First-principles data

gaseous SnMe3Br, name: bromotrimethyltin by G0W0@ωB97X-D3(BJ)//ωB97X-D3(BJ) → electron binding energy of occupied level 1, numbered downward from the highest with degenerate levels taken together 9.9 eV
BCl3 adsorbed on fluorinated rutile GeO2(110), with 5.6 terminal F and 5.6 bridging F per nm², coverage 0.93 per nm², intact by ωB97M-V//r2SCAN+rVV10 (remark: not checked against measurements; depends on the slab's thickness; at best metastable, as a reacted form is lower in r2SCAN+rVV10) → ΔE_ads (negative means binding) -0.39 eV
HfZrO4 (hafnium zirconate) in Pc, no. 7, scandium-on-hafnium substitution (Sc_Hf), polar orthorhombic phase, Hf and Zr in alternate (001) planes, charge +1, spin 1, about C1 symmetry, nucleus: O with 2 Zr at 2.03 to 2.26 Å and 1 Hf at 2.12 Å, 2.57 Å from the atom with the most spin by HSE (remark: a lower, rearranged state exists) → smallest-magnitude principal value of the ¹⁷O hyperfine tensor 0.72 MHz, ¹⁷O HFC principal value Aii (second largest in magnitude) 0.99 MHz, ¹⁷O principal hyperfine coupling constant (largest in magnitude) -23.2 MHz, core contribution to the ¹⁷O Fermi contact term 6.79 MHz
rearranged form of amorphous HfO2 with F, then modified (O replaced by 2 F: 2.5 per nm²), recoil ejection of HfF4 from the surface, kick along the outward normal to the group HfF4 as a whole with ligands that it shared with its neighbours, which has 1 Hf-F, 1 Hf-O and 3 F-Hf bonds to the surface and whose Hf lies 1.86 Å below the highest atom, 1.19 nm² cell at 0 K by r2SCAN molecular dynamics (remark: not checked against measurements; may be off, as the trajectory didn't conserve energy well; a learned potential made the glass) → outward translational energy of desorbed HfF4 (estimated, 9.157 eV recoil) 0.52 eV
a shorted capacitor of polar (Pca21) Hf0.5Zr0.5O2 (001) between N-ended HfN(111) electrodes, 8 cation planes thick, ordered alloy, rock-salt HfN strained to fit the film, abrupt single-domain model, polarization counted from cubic fluorite by RPBE on r2SCAN+rVV10 geometries (remark: the same calculation in HSE06 missed its lab check; the electrode is strained by up to 5.3%; an electrode reconstructed; sensitive to spin) → electron barrier height for polarization directed away from the interface 1.13 eV, electron Schottky barrier height with polarization pointing toward the interface 0.50 eV, p-type Schottky barrier with polarisation pointing away from the interface 2.99 eV, hole barrier height for polarization directed toward the interface 3.62 eV
adsorbate-free Ta (110) facet, surface Ta atom (bonded to 14 Ta, and to N of the adsorbate; 2.2 Å below the adsorbate-free surface's top heavy atom) beside adsorbed atomic N, surface coverage 0.81 nm⁻² by r2SCAN on r2SCAN+rVV10 geometries → initial-state Bader charge of Ta (no core hole) 0.32 e, final-state Bader charge of Ta, including the core-hole charge -0.56 e
reaction Ni(EtCp)2* → Ni(EtCp)* + (EtCp)* on Ni/Si-terminated NiSi(010) (axes b < a < c) by harmonic transition-state theory on optB88-vdW//rev-vdW-DF2 (remark: the same calculation in rev-vdW-DF2 missed its lab check on barriers; DFT didn't follow the whole path) → log10 of the forward rate coefficient in s⁻¹ at 200 °C 0.0, log10 of the forward rate coefficient in s⁻¹ at 300 °C 2.3, log10 of the forward rate coefficient in s⁻¹ at 400 °C 3.9, log10 of the reverse reaction rate per site in s⁻¹ at unit coverages and 300 °C -16.3, log10 of the reactive sticking coefficient at 300 °C 0.0
isolated slab of 6 cation layers cut parallel to the (001) plane of β-Ga2O3 (space group C2/m), indexing cell 12.2 × 3.0 × 5.8 Å, biaxial strain: -2%, adsorbates: none by r2SCAN+rVV10 (remark: not checked against measurements; the k-mesh can miss a band edge) → ionisation potential averaged over the two faces 8.43 eV, electron affinity averaged over both surfaces 6.46 eV, calculated energy band gap (counting any surface states) 2.0 eV
free-standing (001) slab of polar orthorhombic (Pca21) ZrO2 with 6 cation layers, polar axis ∥ c, per 1×2 cell of 53 Å²: 2 OH⁻ on the positive face, 2 H⁺ on the negative face, 2 Sc-for-Zr substitutions, 1 O vacancy, with Sc in the surface cation layer at the positive end of the polarization by one-shot HSE06 on r2SCAN+rVV10 orbitals and geometries (remark: the same calculation in r2SCAN+rVV10 missed its lab check; includes a lasting rearrangement of the host; the doped film is only metastable with the dopants in the middle; includes a lasting rearrangement of the host with the dopants in the middle; includes a rearrangement of a face with the dopants in the middle) → segregation energy relative to the film centre, negative if favourable -0.100 eV per Sc
InP (indium monophosphide) in F-43m, no. 216, undissociated screw dislocation, Burgers vector 1/2⟨110⟩, line along ⟨110⟩, core structure: glide set, reconstructed with a double period, dipole array with cores 20 Å apart by dielectric-dependent r2SCAN hybrid on r2SCAN geometries (remark: the same calculation in r2SCAN missed its lab check; the lowest core is split in two, so its energy depends on the cell) → ΔE_core per unit dislocation length, referenced to the core configuration most stable in r2SCAN 0.014 eV/Å
Co(CO)3 on the Si-terminated (111) surface of CoSi2 precovered with 5.4 N/nm², surface cell area 1.12 nm² by rev-vdW-DF2 (remark: the surface itself rearranges; the layer has a lower arrangement that the search missed; may include a further rebuilding of the surface; the layer is metastable) → q_ads (Bader) -0.21 e, adsorbate-induced work function change 0.05 eV, highest harmonic wavenumber of the adsorbate 2046 cm⁻¹
GaAs (gallium monoarsenide), tin-on-arsenic substitution (Sn_As), charge 0, spin 1/2, about C1 symmetry, nucleus: As with 4 Ga at 2.43 to 2.46 Å, 4.09 Å from the atom with the most spin by PBEsol on HSE06 geometries (remark: probably depends on the cell's size; sensitive to the k-mesh; the isotropic part lacks core polarization; in a test radical the isotropic part was over 25% off the all-electron value) → A_iso(⁷⁵As) 4.41 MHz, ⁷⁵As anisotropic HFCC (A∥ − A_iso)/2 9.02 MHz